{"compound": "CaAu4Ag2", "space_group": "I4/mmm", "method": "rev-vdW-DF2", "density of states within about 0.2 eV of the Fermi level [states/eV per atom]": 0.323}